{"formula": "4H-carborundum", "sg": "P63mc", "case": "complex formed by B at the C position and B at the Si position, 4H polytype, charge 0, Cs symmetry, atom: the defect's B nearest to C, with 3 C as neighbours", "xc": "r²SCAN", "largest eigenvalue of the on-site force-constant matrix (all other atoms held fixed) [eV/Å²]": 22.3, "self-force constant along the middle principal axis with the rest of the lattice frozen [eV/Å²]": 21.4, "on-site IFC (softest axis, other atoms fixed) [eV/Å²]": 13.7}